LiGaSe2 [Ibam, #72]
functional: PET-OMat-S+D3(BJ) (machine-learned potential)
Hill-averaged shear modulus GH: 13.38 GPa
VRH-averaged elastic modulus E: 34.36 GPa
Poisson's ratio (Hill): 0.284

C2H9N4O4As [Cc, #9]
functional: SevenNet-0+D3(BJ) (machine-learned potential)
Hill-averaged shear modulus GH: 5.73 GPa
VRH-averaged elastic modulus E: 15.23 GPa
Poisson's ratio (Hill): 0.329